Simulation summary

pristine (-111) facet of m-ZrO2, surface O atom (bonded to 2 Zr, and to P of the adsorbate; 0.2 Å above the adsorbate-free surface's top heavy atom) beside reacted PCl3 (split into Cl2P (on O and Zr) and Cl (on Zr)), 0.75 nm⁻² coverage / r2SCAN+rVV10 (remark: other products may be lower) / shortest bond length O-Zr: 2.25 Å / longest bond length O-Zr: 2.36 Å / bond length O-P (to the adsorbate): 1.55 Å